Computed values

GaZn2CuTe4 (I-42m, No. 121) by a thermal average over PBEsol's bands (fitted to HSE06's, with spin-orbit coupling) => electrons' conductivity mass on HSE06's bands 0.127 mₑ
Be5Te3Se2 (I-4m2) by Boltzmann equation in r²SCAN => share of the lattice thermal conductivity that is tunnelling between modes at 300 K by the Boltzmann equation in r2SCAN 0.26 %, ratio of the best direction's lattice thermal conductivity to the worst's at 300 K by the Boltzmann equation in r2SCAN 1.87, lattice thermal conductivity in r2SCAN at 300 K in the worst direction 22.4 W/(m K), mean width of the phonons, as a share of their frequency, at 300 K by the Boltzmann equation in r2SCAN 0.34 %, mean lattice thermal conductivity at 300 K by the Boltzmann equation in r2SCAN 35.35 W/(m K)
ScAsTe (Pnma) by r²SCAN+rVV10 => net moment 0.00 μB/atom
Al2Mg3Se6(0001) surface (R-3m, No. 166) by r²SCAN+rVV10 => surface energy 0.12 J/m2
In5KS8 (C2/m, No. 12) by r²SCAN+rVV10 with the gap of HSE06, with independent particles => highest principal long-wave refractive index 2.54, energy of the single oscillator that stands for its dispersion 5.5 eV
YAu3 (Pmmn) by r2SCAN meta-GGA => energy of formation -0.76 eV/atom
Sr4Nb3O10 (I4/mmm) by r²SCAN+rVV10, from the optical spectrum => plasma energy of the free electrons 3.65 eV
Zn2Ni5Ta (I4/mmm, No. 139) by GGA-PBEsol => energy of formation -0.34 eV/atom
KSnAs (P63mc) by r2SCAN meta-GGA (remark: without LO-TO splitting) => top optical phonon 220 cm-1
Sc3As2 (Pnma, No. 62) by r2SCAN meta-GGA => calculated band gap 0.00 eV
Sn5Sc2 (Pmmn, No. 59) by GGA-PBEsol => net moment 0.00 μB/atom
ordered Mg0.75Zn0.25O (I4/mmm, No. 139) by r2SCAN meta-GGA => shear modulus 120 GPa, Young's modulus 292.7 GPa
YPt2Au3 (Imm2) by r2SCAN meta-GGA => shear modulus 52 GPa, Young's modulus 140 GPa
VSc3O6 (R-3, No. 148) by r²SCAN+U => calculated Kane energy of the transition across the least direct gap 0.00 eV, calculated height of the onset of absorption above the band gap 0.21 eV, birefringence at 589 nm 0.006, refractive index at 589 nm 2.20
α-Cu2BaS2, gap: HSE06, wavelength: 193, period: 100, width: 30, height: 100 by Meep, on r²SCAN with the gap of HSE06 => wire-grid extinction ratio at 193 nm 27.0 dB, wire-grid transmittance at 193 nm 42 %
W2O8P (P212121, No. 19) by r2SCAN meta-GGA => net moment 0.00 μB/atom
ScVO4 (scandium orthovanadate) (Cmcm, No. 63), (111) slab by r2SCAN meta-GGA => surface energy 0.85 J/m2
ordered Mg0.75Zn0.25Se (P-43m, No. 215) by r²SCANh => calculated band gap 3.37 eV
BeZnSe2 (I-42d, No. 122) by r2SCAN meta-GGA => lattice thermal conductivity in its best direction at 300 K by the Boltzmann equation in r2SCAN 18.11 W/(m K)
Cu2Sb-type manganese aluminum germanide(111) surface by r2SCAN meta-GGA => surface energy 1.19 J/m2
Sr3MgTa2O9 (strontium magnesium tantalate) (P-3m1, No. 164) by r²SCAN, of the electrons alone, at long wavelengths => birefringence 0.023, refractive index 2.006
SrSi6 (Cmcm, No. 63) by r2SCAN meta-GGA => energy of formation -0.08 eV/atom
Ruddlesden-Popper dibarium stannate (I4/mmm, No. 139) by AMSET without the carriers' screening of phonons (r²SCAN's bands fitted to HSE06's, with spin-orbit coupling) => mobility of electrons at 900 K by AMSET 8 cm²/(V s), peak power factor with electrons at 900 K by AMSET 1.9 μW/(cm K²), Seebeck coefficient with 10¹⁹ electrons per cm³ at 900 K by AMSET -303 μV/K, peak figure of merit with electrons at 900 K for an assumed lattice 0.15, mobility of electrons at 900 K by AMSET along the second-best axis 8 cm²/(V s), rate at which polar phonons scatter electrons in the pure crystal at 900 K 545.9 per ps
InGeSe3 (R-3, No. 148) by r²SCAN with the gap of HSE06, with independent particles => highest principal refractive index at 1550 nm 2.88
MgV4O10 (Amm2) by HSE06 hybrid DFT => largest atomic moment 0.69 μB, magnetisation 0.00 T, lead of parallel spins over the best other order -8 meV per magnetic atom
antiperovskite potassium auride oxide by r2SCAN meta-GGA => shear modulus 13 GPa, Young's modulus 33 GPa
chalcopyrite copper aluminum selenide, temperature: 300 by r²SCAN+rVV10 => lattice thermal conductivity along c at 300 K by the Boltzmann equation in r2SCAN 6.45 W/(m K)
Zr4InN3 (P63/mmc, No. 194) by anisotropic Eliashberg theory in r²SCAN => superconducting temperature by anisotropic Eliashberg theory in r2SCAN, with any correction for spin-orbit coupling 0.3 K
U3Pb8Te5O32 (P-1, No. 2) by HSE06 hybrid DFT => density 8.26 g/cm³, energy above competing phases 11 meV/atom
ZrCuSiAs-type MnLaAsO(102) surface (P4/nmm, No. 129) by r2SCAN meta-GGA => surface energy 0.80 J/m2
CoFe6Si(103) surface (P4/mmm, No. 123) by r2SCAN meta-GGA => surface energy 2.54 J/m2
CoTe6O13 (R-3, No. 148) by r²SCAN+U => net moment 0.00 μB/atom